Calculated properties

the gas-phase reaction Ru(thd)2(CO)2 + NH3 → Ru(NH2)(thd)(CO)2 + Hthd (thd: 2,2,6,6-tetramethyl-3,5-heptanedionato) was studied in PBE0-D3(BJ) (remark: not checked against measurements; the barrier from the reactants' complex may be much higher), where its activation enthalpy at 298 K (one step, from separated reactants) equals 135.6 kJ/mol and its activation entropy at 298 K and 1 bar (one step, from separated reactants) equals -150 J/(mol K).